Computed values

According to SevenNet-l3i5 (machine-learned potential), BaGe₇As₁₂ (R3̄) has a bulk modulus of 25 GPa.